Computed values

AuSbS₂ (Pnma) was studied in BEEF-vdW, where its directionally averaged hole effective mass (harmonic mean) equals 1.004 m₀.